Calculated properties

With DFT (r2SCAN), we obtain for Ti2Sn3O10 in Pca21 a net moment of 0.00 μB/atom.
With r2SCAN+U, we obtain for PdCrF5 in C2/c a net moment of 0.00 μB/atom.
With DFT (r2SCAN), we obtain for Ca$_{2}$Y$_{6}$BiSe$_{7}$ in Fm$\bar{3}$m, cubic a net moment of 0.00 μB/atom.
With r2SCANh, we obtain for Nb$_{2}$V$_{4}$O$_{9}$ in P$\bar{3}$c1, trigonal a net moment of 0.00 μB/atom.
Calculations on Zn$_{4}$NiS$_{5}$ in C2, monoclinic with DFT (r2SCAN) yield a net moment of 0.00 μB/atom.
Calculations on Sc$_{4}$Sb$_{3}$Te in Cmmm, orthorhombic with r2SCAN+rVV10 yield a net moment of 0.00 μB/atom.
Calculations on BaNd2PdO5 in P4/mbm with DFT (r2SCAN) (remark: 4f moments left out) yield a net moment of 0.00 μB/atom.
With r2SCAN+rVV10, we obtain for CsRbCdSnTe$_{4}$ in P$\bar{4}$2c, tetragonal a net moment of 0.00 μB/atom.